First-principles data

1. LaTi0.125Sc0.875O3 [Pnma], random solid solution: r2SCAN+U mean nearest neighbour distances (Ti–O) 2.07 Å, mean nearest neighbour distances (Sc–O) 2.10 Å
2. CaV0.5Mn0.5O3 [Pnma], random solid solution: r2SCAN+U volume 11 Å³ per atom
3. ZnInGaO4 [R3m], O vacancy, site 3a at 0 0 0.36, in the growth that favours it most: r2SCAN with HSE06 band edges (remark: further charges may be stable) formation energy with Fermi level at valence band top (charge +2) -3.92 eV, formation energy with Fermi level at valence band top (charge +1) -1.06 eV, formation energy with Fermi level at valence band top (charge 0) 1.44 eV
4. CuAu-type In0.5Ga0.5As, zinc-vacancy pair (Zn_Ga–Va_As), ordered arrangement of the alloy atoms: r²SCAN metastable transition level above valence band (+2/+1) 0.02 eV
5. HfSe0.333S2.667 [P21/m], random alloy: r2SCAN+rVV10 mean nearest neighbour distances (Hf–Se) 2.72 Å, mean nearest neighbour distances (Hf–S) 2.65 Å, mean nearest neighbour distances (Se–Se) 2.35 Å, mean nearest neighbour distances (Se–S) 2.22 Å, mean nearest neighbour distances (S–S) 2.08 Å
6. ZrNi2Si2 (zirconium nickel silicide) [I4/mmm], neutral vacant silicon site, Si-rich limit: r²SCAN formation energy 3.0 eV
7. TiGeSi(010) [Fdd2], TiGeSi-terminated, with TiGeSi beneath: r²SCAN work function 3.8 eV
8. InGaSe (In content 62.5%) [R3m], random solid solution: r2SCAN+rVV10 volume 28 Å³ per atom
9. Sc-Al compound ScAl3 [R-3m], (10-11)-oriented surface, Sc-terminated, with Al beneath and, on the other side, ScAl-terminated, with Sc beneath: r²SCAN mean surface energy 1.36 J/m², mean tensile surface stress averaged over directions 1.4 N/m
10. ordered Hf0.25Ti0.75N(110) [Cmmm], terminated by a half layer of Ti, with 2 N beneath: r²SCAN outer atoms move out from slab middle (Ti) -0.29 Å
11. Mg9Si5 (magnesium silicide) [P6_3/m], (0001)-oriented surface, terminated by a half layer of Si, with Mg3Si beneath: r²SCAN mean surface energy 0.99 J/m², mean tensile surface stress averaged over directions -0.2 N/m
12. Cd3ZnTe4 [I-42m], Te on Cd's site, site 4d at 0 0.5 0.25: r2SCAN+rVV10 with HSE06 band edges unpaired electrons (charge +2) 0.00, unpaired electrons (charge +1) 1, unpaired electrons (charge 0) 0.00, unpaired electrons (charge -1) 1, unpaired electrons (charge -2) 0.00